Simulation summary

Formula & Symmetry & Case & Functional & Remark & Result \\
\hline
intermetallic Cr3Al & Pm-3n & (110) facet, a half-occupied layer of Al termination above 2 Cr & r²SCAN & - & average surface energy of the two slab faces 2.00 J/m^2; half the trace of the mean surface stress tensor (tensile positive) 1.2 N/m \\
Sb2S3 & C2/m & chlorine-on-sulfur substitution, 4i Wyckoff site with reduced coordinates (0.43, 0, 0.15) & HSE06 & - & transition level ε(−/+) measured from the VBM 1.44 eV; transition level ε(−/+) measured down from the CBM 0.32 eV \\
wurtzite-stannite CdCu2GeS4 & Pmn2_1 & copper-on-cadmium antisite & r²SCAN with HSE06 band edges & - & number of unpaired electrons (q = 0) 1; number of unpaired electrons (q = -1) 0.00 \\
magnesium zinc oxide (Mg5ZnO6) & C2/m & (111) facet, Mg2O2 termination above MgZnO2 & r²SCAN & - & perpendicular relaxation of the outermost oxygen atoms away from the slab's central plane 0.03 angstrom; perpendicular relaxation of the outermost magnesium atoms away from the slab's central plane -0.07 angstrom \\
Cs2Te3 & Cmc21 & Br on Te's site, site 8b at 0.25 0.33 0.85, in the growth that favours it most & r²SCAN+rVV10 with HSE06 band edges & - & defect formation energy of the +1 charge state for E_F at the valence band edge -0.05 eV; defect formation energy of the 0 charge state for E_F at the valence band edge 0.60 eV; defect formation energy of the -1 charge state for E_F at the valence band edge 1.59 eV \\
In2GeS4 & Pnma & vacancy on the sulfur sublattice, 4c site (0.38, 0.25, 0.47) & r²SCAN with HSE06 band edges & further charges may be stable & transition level ε(0/2+) measured from the VBM 0.84 eV; transition level ε(0/2+) measured down from the CBM 0.46 eV \\
AlCuSeS & I2_12_12_1 & vacancy on the copper sublattice & DD-RSH-CAM & - & transition level ε(−/0) measured from the VBM 0.15 eV; transition level ε(−/0) measured down from the CBM 3.20 eV \\
Ag3CoC6N6 & P-31m & (0001) facet, a half-occupied layer of Ag termination above 3 N, from the bulk band edges & HSE06 & - & IP 7.51 eV \\